- SnSi2CO8 (C2): LDA electron effective mass 0.61 electron masses
- MgSiNSb (P3m1), +2% uniaxial strain along [0001]: PBEsol lattice constant a 3.743 Å, lattice constant c 6.541 Å, density 3.938 g/cm³, mean distance to the nearest neighbour 2.043 Å, shortest distance from N to its first shell of neighbours 1.714 Å, longest distance from N to its first shell of neighbours 1.714 Å
- TaNb2VC2 (Cm), +2.4% uniaxial strain along [100]: r2SCAN volume 13.4 Å³ per atom
- KLi3H8N4 (I-4): HSE06@PBE calculated band gap 3.67 eV
- MnFeGe₂ (P6/mmm, no. 191), (0001) biaxial strain, ε∥ = +1%, ε⊥ = 0: PBE density of states within about 0.4 eV of the Fermi level 0.836 states/eV per atom, spin polarisation near the Fermi level -18.65 %, largest spin moment on one atom 1.731 μB
- GaAlNAs (P3m1), +1.5% shear strain between [0001] and [1-100]: PBE density of states within about 0.2 eV of the Fermi level 0.144 states/eV per atom, energy relative to the unstrained cell 0.497 meV/atom, shear stress 0.616 GPa
- Ge3Hf3N8 (P-6), +2% biaxial strain in the (0001) plane: PBEsol lattice constant a 8.685 Å, lattice constant c 3.214 Å, density 6.845 g/cm³, mean distance to the nearest neighbour 1.920 Å, shortest distance from Hf to its first shell of neighbours 2.014 Å, longest distance from Hf to its first shell of neighbours 2.096 Å
- GaAlNSb (R3m): TPSS (remark: doubtful: it includes the strain energy of another functional's geometry) formation energy -0.10 eV per atom
- Mg₅HgS₃Te₃ (P3m1, no. 156): r2SCAN formation energy -1.06 eV per atom
- NdAuSn (P6₃mc, no. 186): r2SCAN+D3(BJ) density of states within about 0.2 eV of the Fermi level 1.600 states/eV per atom, spin polarisation near the Fermi level 82.00 %, largest spin moment on one atom 2.997 μB
- ordered HgSe₀.₅Te₀.₅ (Pmc2₁, no. 26): SevenNet-0 (machine-learned potential) formation energy -0.20 eV per atom
- CuSbS₂ (R3̄m, no. 166): PBE density of states within about 0.2 eV of the Fermi level 0.162 states/eV per atom, mean Fermi velocity 4.650 10⁵ m/s